Simulation summary

Compound	Symmetry	System	Method	Result
CuPt3Al8	Pm-3m	-	hybrid DFT (HSE06)	density of states within about 0.4 eV of the Fermi level 0.334 states/eV per atom
tetragonal ZrTi2CuN	P4/mmm, tetragonal	-	vdW-DF3-opt2	density of states within about 0.4 eV of the Fermi level 0.785 states/eV per atom
monoclinic Cu10InSn	C2/m, monoclinic	-0.8% (010) biaxial strain	DFT (PBEsol)	density of states within about 0.4 eV of the Fermi level 0.283 states/eV per atom; energy relative to the unstrained cell 1.107 meV/atom; mean in-plane stress, positive in tension -1.517 GPa
orthorhombic Co2WSi2	Fmmm, orthorhombic	-	DFT (LDA)	density of states within about 0.4 eV of the Fermi level 0.718 states/eV per atom
TiNb2Si2	P4/mbm	-	MS1	density of states within about 0.4 eV of the Fermi level 0.344 states/eV per atom
tetragonal HfGaSb	P4/nmm, tetragonal	-	WC	density of states within about 0.4 eV of the Fermi level 0.717 states/eV per atom
trigonal HfNbN2	P-3m1, trigonal	2/2 superlattice	r²SCAN+SOC	density of states within about 0.4 eV of the Fermi level 0.242 states/eV per atom
orthorhombic Hf6Ag5Au	Cmm2, orthorhombic	-	hybrid DFT (HSE06)	density of states within about 0.4 eV of the Fermi level 0.415 states/eV per atom
Zr6CN5	P-31m	on the lattice of Nb6CN5	rSCAN	density of states within about 0.4 eV of the Fermi level 0.273 states/eV per atom
monoclinic Ge4Si3C	Pm, monoclinic	-	hybrid DFT (HSE06)	density of states within about 0.4 eV of the Fermi level 0.071 states/eV per atom
orthorhombic MgMoRh2	Cmmm, orthorhombic	-	r²SCAN+rVV10	density of states within about 0.4 eV of the Fermi level 0.621 states/eV per atom
rhombohedral Ca2Mg3Ga	R-3m, rhombohedral	-	rMS-RPBEl	density of states within about 0.4 eV of the Fermi level 0.597 states/eV per atom